Computed values

| Compound | Case | Method | Remark | Barrier to hop into a neighbouring Ru vacancy [eV] |
|---|---|---|---|---|
| substitutional Sn on the Ru site in amorphous Ru₅₀Zr₅₀ | mean over sites | r2SCAN | not checked against measurements; a learned potential made the glass; sites were chosen for an easy hop of the host's atom | 0.94 |